Simulation summary

Task: estimate the HLE17 result for Pd_Al in B20 AlPt (P213, no. 198) (on 1 of 16 sublattice sites).
Answer: density of electronic states g(E) within roughly 0.4 eV on either side of the Fermi level 0.318 states/eV per atom

Q: What does optPBE-vdW give for vanadium at the zinc position in rock-salt ZnO (Fm-3m, no. 225) (12.5% V substitution) (remark: doubtful: the moment doesn't fit the electron count, so bands are partly filled on this k-mesh)?
A: The total magnetic moment per cell is 2.76 μB and the maximum local spin moment is 2.441 μB.

Task: estimate the HSE result for the (11-20) surface plane of Hf4SbAsP2 (P-6m2, no. 187) (7.4 Å thin film).
Answer: work function Φ 4.0 eV

Q: What does HSE give for the (110) surface of HfAu2Zn (Fm-3m) (6.9 Å film)?
A: The density of electronic states g(E) within roughly 0.2 eV on either side of the Fermi level is 0.429 states/eV per atom.